Formula; Case; Method; Remark; Result
*CH₃N → *CH₂N + *H over Mo(321); -; harmonic transition-state theory on r2SCAN+rVV10//rev-vdW-DF2; the same calculation in rev-vdW-DF2 missed its lab check on barriers; "log10 of the forward rate constant in s⁻¹ (200 °C) 8.4; log10 of the forward rate constant in s⁻¹ (300 °C) 9.1; log10 of the forward rate constant in s⁻¹ (400 °C) 9.5; log10 of the backward rate constant in s⁻¹ (300 °C, per site at unit coverages) 2.6"
CCHCHCC(CHC)CHO(a) → CCHCCHO(a) + CCHCHC(a) on the ruthenium (101̄5) surface; -; harmonic transition-state theory on r2SCAN+rVV10//rev-vdW-DF2; the same calculation in rev-vdW-DF2 missed its lab check on barriers; "log10 of the forward rate constant in s⁻¹ (200 °C) 7.6; log10 of the forward rate constant in s⁻¹ (300 °C) 8.6; log10 of the forward rate constant in s⁻¹ (400 °C) 9.3; log10 of the backward rate constant in s⁻¹ (300 °C, per site at unit coverages) 1.2"
the reaction Co(Me-amd)2* → Co(CH3NC(CH2)NCH3)(Me-amd)* + H* on Si-terminated CoSi2(111); Me-amd: N,N'-dimethylacetamidinate; harmonic transition-state theory on r2SCAN+rVV10//rev-vdW-DF2; "the same calculation in rev-vdW-DF2 missed its lab check on barriers; may be bound too weakly, as this method favours another spin"; "log10 of the forward rate constant in s⁻¹ (200 °C) 8.1; log10 of the forward rate constant in s⁻¹ (300 °C) 8.9; log10 of the forward rate constant in s⁻¹ (400 °C) 9.4; log10 of the backward rate constant in s⁻¹ (300 °C, per site at unit coverages) 5.3; log10 of the reaction probability per collision from the gas (300 °C) 0.0"
CH₂NH* → CH₂* + NH* on Ni/Si-terminated NiSi(111); -; harmonic transition-state theory on r2SCAN+rVV10//rev-vdW-DF2; the same calculation in rev-vdW-DF2 missed its lab check on barriers; "log10 of the forward rate constant in s⁻¹ (200 °C) 2.6; log10 of the forward rate constant in s⁻¹ (300 °C) 4.6; log10 of the forward rate constant in s⁻¹ (400 °C) 6.0; log10 of the backward rate constant in s⁻¹ (300 °C, per site at unit coverages) 0.0; log10 of the reaction probability per collision from the gas (300 °C) 0.0"